trigonal Ca3LaSn2 (P-3m1, trigonal); r2SCAN (remark: doubtful: the cell and its end members may not have kept one structure); excess enthalpy over a mechanical mixture of P63/mmc La2Sn and P63/mmc Ca2Sn 25.79 meV/atom
monoclinic Sn4S5TeSe2 (Cm, monoclinic); optB88-vdW; mean density of states in a window of roughly ±0.4 eV centred on EF 0.163 states/eV per atom
orthorhombic TiW2NbSi4 (Pmm2, orthorhombic); PBEsol; mean density of states in a window of roughly ±0.4 eV centred on EF 0.483 states/eV per atom
ThAl4C4 (I4/m), neutral C vacancy, 27-atom cell, from the pure elements; r2SCAN; E_f 1.80 eV
rutile vanadium(IV) oxide (001), 7.0 Å slab; WC; theoretical Eg 0.00 eV; vs observed: bulk VO2 (monoclinic): band gap = 0.7 eV (semiconducting phase below 68 C)
trigonal W3MoSSe7 (P3m1, trigonal); PBE; theoretical largest eigenvalue gap in the neighborhood of the Fermi level 0.880 eV; theoretical E_gap (HOMO-LUMO) 0.880 eV
rhombohedral iron palladium (11-20) (R-3m, rhombohedral), 5.3 Å slab; PBE; electron work function 4.43 eV
trigonal MoSTe (P-3m1, trigonal), sheet, 2-layer-thick film; optB88-vdW; electron affinity (EA) 5.21 eV